Simulation summary

formula, symmetry, case, theory, remark, result
lattice diffusion of Ni in Rh, -, -, GGA-PBEsol, the same calculation in r2SCAN missed its lab check, sum of migration energy and any defect formation energy 3.77 eV
cubic magnesium oxide MgO, #225, "boron–boron complex (BMg–BMg), charge +2, Ci symmetry, local vibrational mode: the 2nd highest of 8, shared by the defect's B and B", RPBE at r2SCAN's lattice, "its lab check passed, but had no case like this", harmonic frequency 1187 cm⁻¹
SiMe3(NMe2) adsorbed on amorphous Si3N4 with 4.3 F and 4.3 NH per nm², -, "molecular adsorption, coverage 0.86 nm⁻²", r2SCAN+rVV10, "not checked against measurements; one small patch, and a learned potential made the glass; the surface is metastable, as it has a lower form", adsorption energy (negative if bound) -0.76 eV
c-Si, -, "tin–chromium complex (Sn_Si–Crᵢ), charge +1, spin 5/2, about C2v symmetry, nucleus: Si with 4 Si at 2.33 to 2.35 Å, 4.8 Å from the atom with the most spin, mean of 2 alike", HSE, -, Voronoi atomic spin population ρ 0.007 electrons; atomic s spin population ρ_s (PAW sphere) 0.002 electrons; net p-electron spin within the atom's projector augmented-wave sphere -0.002 electrons; d-projected spin magnetization within the atom's PAW sphere 0.002 electrons
amorphous In-Ga mixed oxide with a molar In-to-Ga ratio of 1:1, -, "Ga atom (with a share of the trapped electrons; neighbours O at 1.88, 1.90 and 1.95 Å; nearest metal In at 2.70 Å; 4.09 Å from the defect) at interstitial H (charge -1; as a hydroxyl; nearest metals Ga at 2.3 Å, Ga at 2.5 Å, In at 2.6 Å, Ga at 2.6 Å and In at 2.9 Å)", r2SCAN ΔSCF, "not checked against measurements; a learned potential made the glass; metals trap two of the electrons, and in HSE06 such forms are almost never as stable as charge +1; includes a lasting rearrangement of the glass; without the cell's charged background, about 0.2 eV higher per unit of positive charge", ΔBE(Ga 2p) relative to the Ga mean in the defect-free film -0.18 eV
Ni(100) (FM state) with Pd on one Ni site 3.4 Å deep, -, -, RPBE on rescaled rev-vdW-DF2 geometries, the same calculation in rev-vdW-DF2 missed its lab check on pure metals, "Pd-on-Ni substitutional formation energy E_form with chemical potentials from the elemental solids (Ni ferromagnetic) 0.19 eV; impurity segregation energy, E(this site) − E(same site type 5.2 Å deep) -0.01 eV"
cubic tungsten nitride WN, #221, "substitutional beryllium impurity at the nitrogen site (BeN), chemical potentials bounded by the elemental phases or spontaneous vacancy formation, competing compounds not considered", r²SCAN, not checked against measurements, "solution energy of Be under W-rich conditions, relative to bulk Be 1.01 eV; solution energy of Be under N-rich conditions, relative to bulk Be 1.96 eV"
cubic Ta, #229, "freestanding [110]-oriented nanowire, 1.54 nm in diameter,, 48-atom repeat unit", RPBE on rescaled r2SCAN geometries, this method missed its lab check on elements' work functions, Φ 3.73 eV
a Si dangling bond (backed by two N and one O) near the interface of Si4O5N2 on Si(001), -, "1.9 Å into the amorphous Si4O5N2 from interface 1, total charge 0, reaction: Si-H + H2S → Si-SH + H2", RPBE + transition-state theory with a kT/h prefactor, one path at one site in one model; an end point may not be fully relaxed; not checked against measurements, log₁₀ of the forward reaction rate (s⁻¹) including zero-point energy at 125 °C -13.3; log₁₀ of the forward reaction rate (s⁻¹) including zero-point energy at 400 °C -2.3
amorphous Zr2Al2O7, -, "reaction Zr-O + NH3 → Zr-NH2 + H-O of one molecule with one Zr-O bond, lowest found in a search over such bonds", rev-vdW-DF2 on r2SCAN+rVV10 geometries, the same calculation in r2SCAN+rVV10 missed its lab check on reaction energies; a learned potential made the glass; the search is unsure in glasses with a metal; the attacked bond doesn't fully break, "energy of reaction from the separated gas molecule and glass, negative when energetically favored 0.78 eV"
surface reaction Ru(acac)2(CO)₂* -> Ru(acac)(CO)₂* + acac* on the (0001) surface of Ru precovered with 7.5 O per nm², -, "1.59 nm² cell, acac: acetylacetonate", harmonic transition-state theory on RPBE//rev-vdW-DF2, "any barrier to entering the layer is left out; only an estimate, as no saddle converged; may be too fast, as any rise to the separated fragments isn't counted", "common logarithm of the reaction probability per surface collision from the gas phase at 300 °C, layer blocking not included -29.7"
oxidation by aqueous peracetic acid plus HF of the Si-Si back bond of Si(OH)F-Si on an edge of an H-capped Si10 cluster ((100) model), -, "multi-step oxidation pathway, 3 extra explicit waters, 1 mol L⁻¹ pre-associated etchant", ωB97M-V/C-PCM//B3LYP-D4, "this method missed its lab check; in ωB97M-V/SMD it lies below a neighboring minimum, so is no barrier from that side", "ΔG‡(TS1) vs. separated reactants (Si–O formation + H transfer, 25 °C) 52.5 kJ/mol; ΔG of TS2 vs. separated reactants (H transfer, 25 °C) 47.8 kJ/mol"
"hydroxylated α-Al2O3(0001), with 15.3 bridging OH per nm²", -, "O atom (in a molecule with no bond to the surface; bonded to C and Ir; one of 6 alike) of intact adsorbed Ir(acac)3, coverage 0.73 per nm²", r2SCAN ΔSCF on r2SCAN+rVV10 geometries, "its lab check passed, but had no case like this", "O 1s core-level binding energy (CLBE, from the surface's pre-adsorption vacuum level, aligned to one measured peak) 536.51 eV; O 1s core-level shift with respect to the substrate line 2.27 eV; initial-state O 1s chemical shift referenced to the substrate signal 2.49 eV; final-state contribution to the O 1s core-level shift relative to the substrate peak -0.22 eV"
wurtzite ZnO, #186, "silver–vacancy complex (AgZn–VO), total magnetization (μB): 1 for q = +2, 0 for q = +1", r²SCAN, one vibration describes it poorly; one charge would lose its carrier to a band; such values missed their lab check, "effective mode energy in charge state +2, one-dimensional +2/+1 configuration coordinate 8 meV; Huang-Rhys parameter for charge state +1, from the relaxed geometry of charge state +2 59; effective mode energy in charge state +1, one-dimensional +2/+1 configuration coordinate 10 meV; PL FWHM (0 K, electron capture, initial charge +2) 0.30 eV"
F-doped silicon oxide (SiOF) with 7 at.% F (amorphous Si₃₆F₈O₆₈ model), -, "reaction Si-O + HBr → Si-Br + H-O of one molecule with one Si-O bond, attack on Si bonded to 4 O, cleaving one typical 1.62 Å bond to O that bridges 2 Si at 150°", PBE0-D3(BJ) on r2SCAN+rVV10 geometries, "barely checked against measurements; the glass is a bond-switching model; probably about 0.2 eV too low, to judge by coupled cluster on molecules", barrier height ΔE‡ relative to the infinitely separated molecule and glass 1.63 eV; barrier height from the molecule's lowest-energy configuration adjacent to the bond 1.72 eV
the reaction Al(CH3)2Cl* → Al(CH3)2* + Cl* on Al-terminated γ-TiAl(110) precovered with 7.3 Br per nm², -, 1.37 nm² cell, harmonic transition-state theory on rev-vdW-DF2, "this method missed its lab check on clean surfaces' barriers; the surface itself rearranges; the layer has a lower arrangement that the search missed; may include a further rebuilding of the surface; may be too fast, as any rise to the separated fragments isn't counted", log10 of the forward rate constant in s⁻¹ at 200 °C 6.3; log10 of the forward rate constant in s⁻¹ at 300 °C 7.3; log10 of the forward rate constant in s⁻¹ at 400 °C 8.0
Zr substituting for one Ti atom at a depth of 0.2 Å in Si/Ti-terminated Ti₅Si₃(0001), -, -, rev-vdW-DF2, -, signed vertical distance of Zr above the clean slab's top atoms 0.00 Å; off-center displacement of Zr 0.19 Å; distance between Zr and the closest Si atom 2.62 Å; distance between Zr and the closest Ti atom 3.03 Å; q_Bader(Zr) 1.01 e; largest host-lattice atomic displacement u_max 0.11 Å
zincblende GaAs, -, "substitutional chromium impurity at the gallium site (CrGa), charge -1, spin 2, about Cs symmetry, nucleus: Cr with 4 As at 2.48 to 2.51 Å, part of the defect and with the most spin", DD-PBE0 on HSE06 geometries, "transition-metal guests' couplings missed their lab check; the orbital term is left out, and may be large", ⁵³Cr isotropic hyperfine parameter a 11.9 MHz; b(⁵³Cr) (hyperfine convention A∥ = a_iso + 2b) -3.16 MHz
clean Mo(110), -, "C atom (in C14H20HfO; bonded to 3 H and Hf, and to 2 Mo of the surface) of reacted Hf(MeCp)2Me(OMe) (rearranged), adsorbate coverage of 0.65 per nm²", r2SCAN+rVV10, other products may be lower, minimum bond distance r_min(C–H) 1.09 Å; longest C-H bond distance 1.15 Å; interatomic distance between bonded C and Hf atoms 2.84 Å; length of the shortest bond from carbon to surface molybdenum 2.36 Å; maximum bond length r_max(C–Mo_surf) 2.39 Å; height above the topmost non-hydrogen atom of the adsorbate-free surface 2.1 Å
interstitial O near the interface of SiO2 on the polar faces of 4H-SiC, -, "5.0 Å into the amorphous SiO2 from interface 2, the C face, (000-1), of 4H-SiC against SiO2, bonded to 2 Si at charge 0, bonded to 2 Si at charge -2, Fermi level at the VBM of 4H-SiC, against O2 molecules", HISS, one site in one model; not checked against measurements, E^f (q = 0) 1.29 eV
atomic Cl adsorbed on Si-terminated TaSi2(10-12) precovered with 9.2 Cl per nm², -, 1.53 nm² cell, RPBE//rev-vdW-DF2, "the same calculation in rev-vdW-DF2 missed its lab check on clean surfaces; the surface itself rearranges; the layer rearranges into a higher form than its reference, and a lower one may exist; an adsorbed state may be short-lived; the layer has a lower arrangement that the search missed; may include a further rebuilding of the surface; the layer is metastable", "adsorption energy E_ads (negative = bound) -1.63 eV; change in adsorbate binding energy from the clean surface (positive = weakened, negative = strengthened) 1.48 eV"
alpha-BeO, -, "boron–hydrogen complex (B_Be–Hᵢ), global-minimum configuration found for each charge state", DD-r2SCAN, the pair may not be bound; not checked against measurements, "minimum eigenvalue of the elastic dipole tensor P(q = +2), electron chemical potential at the VBM (positive for a defect that expands the host) -0.6 eV; middle eigenvalue of the elastic dipole tensor, charge state +2, E_F at the valence band maximum (positive for lattice expansion) -0.1 eV; largest elastic dipole eigenvalue at charge +2, Fermi energy at the valence-band maximum (positive if the lattice expands) 14.9 eV"
interstitial O near the interface of amorphous La2O3 on amorphous SiO2, -, "5.3 Å into the amorphous La2O3 from interface 1, bonded to 3 La + 1 O at charge +2, bonded to 4 La at charge -2", HISS, one site in one model; a metastable level in HSE06; includes a wider rearrangement of the stack; the defect moves or rebonds away from this site; the same calculation in HSE06 missed its lab check, defect level (-1/-2) above E_V of a-La₂O₃ 1.49 eV
Ta2C, P-3m1, interstitial Sn, PBEsol on r2SCAN geometries, not checked against measurements, "dissolution energy of Sn, referenced to bulk Sn 8.25 eV"
zincblende ZnS, #216, "hydrogen in an interstitial position (Hᵢ), charge +1, C3v symmetry, atom: the defect's H, with 1 S as neighbours", r²SCAN, -, largest eigenvalue of the on-site force-constant matrix (all other atoms held fixed) 25.2 eV/Å²; intermediate principal value of the onsite force-constant tensor Φ_ii (all other atoms clamped) 0.50 eV/Å²; smallest eigenvalue of the on-site force-constant matrix with all other atoms held fixed 0.50 eV/Å²; decrease in harmonic zero-point energy on replacing hydrogen with deuterium 59 meV
Ge3≡Ge• dangling bond near the Al₂O₃/Ge(001) interface, -, "0.6 Å into the Ge from interface 2, the lower (001) face of Ge against Al2O3, total charge 0, reaction: Ge• + HF → Ge-F + H", r²SCAN, "one path at one site in one model; the start was held apart, and is no minimum; the released atom ends up bonded, not free; more than one step, with one saddle converged; the path dips below its start; the products have a lower arrangement; only H's modes are counted, with one too many at the saddle; not checked against measurements", "zero-point energy correction to the forward activation energy, with hydrogen -0.062 eV; zero-point energy correction to the forward activation energy, with deuterium -0.044 eV; zero-point correction to the reverse barrier with hydrogen -0.013 eV; ΔE_ZPE,rev (D) -0.009 eV; change in reaction energy due to zero-point energy, for hydrogen -0.048 eV; zero-point vibrational energy (ZPVE) correction to the energy of reaction, deuterium case -0.034 eV"
H diffusion along the coincidence interface of Ir(111) with β-Si3N4(0001), -, "matched at 25:3 surface cells, rotated by 30°, Si3N4 strained by 3.2% and 3.2%", r²SCAN, this method missed its lab check; an idealized interface; some host atoms leave their sites in the lowest form, activation energy for migration of interstitial H along [1̄01] 1.32 eV; activation energy for migration of interstitial H along [12̄1] 1.32 eV
rutile TiO2, P42/mnm, "vacancy of Ti, net spin 1 μB at charge -1 and 0 μB at charge -2, in a metastable form at charge -2", DD-r2SCAN, one charge is never the lowest (negative U); depends on the cell's size; the host also self-traps holes; such values missed their lab check, "vertical PL energy, valence band hole captured by the defect at q = -2 0.19 eV; vertical hole photoionization energy of the defect in charge state -1 3.21 eV"
amorphous In-Zn mixed oxide with a molar In-to-Zn ratio of 5:1, -, "O atom (bonded to 2 In and 1 Zn; 2.89 Å from the defect) at interstitial H (charge -1; as a hydroxyl; nearest metals In at 2.6 Å, In at 2.6 Å, In at 2.7 Å, Zn at 2.9 Å and In at 2.9 Å)", LAK on r2SCAN geometries, "such values missed their lab check; a learned potential made the glass; it may ionize in a larger cell; metals trap two of the electrons, and in HSE06 such forms are almost never as stable as charge +1; includes a lasting rearrangement of the glass; the sign means little, as η is near 1", ¹⁷O quadrupolar coupling constant C_Q -3.48 MHz
reaction Ni(EtCp)2* → Ni(cyclo[C(CHCH3)CHCHCHCH])(EtCp)* + H* on Ni-terminated δ-Ni2Si(100) (axes b < a < c), -, -, harmonic transition-state theory on r2SCAN+rVV10//rev-vdW-DF2, "the same calculation in rev-vdW-DF2 missed its lab check on barriers; an adsorbate's ring lies on the surface, and has nearly left its metal", log10 of the backward rate constant in site⁻¹ s⁻¹ at 300 °C and unit coverages -15.0
aluminum nitride AlN, #186, "periodically ordered alloy containing 1 Bi_N per 8 N lattice sites, wurtzite, charge-neutral Al₈N₇Bi supercell, space group P3m1, uniaxial tension along [0001], other stress components relaxed", RPBE, not checked against measurements; earlier instabilities weren't tested; the crystal gives way abruptly, "theoretical tensile strength, taken at the first true-stress peak 17.0 GPa; nominal tensile strain at the stress maximum 8.8 %"
amorphous Ga-Zn mixed oxide with a molar Ga-to-Zn ratio of 1:1, -, "Ga atom (bonded to 4 O; 2.84 Å from the defect) at interstitial H (charge -1; as H on metal; nearest metals Zn at 1.6 Å, Zn at 1.8 Å, Ga at 2.8 Å, Zn at 2.9 Å and Zn at 2.9 Å)", LAK on r2SCAN geometries, such values missed their lab check; a learned potential made the glass; usually not the lowest form at this charge, ⁷¹Ga quadrupole coupling constant (C_Q) 17.9 MHz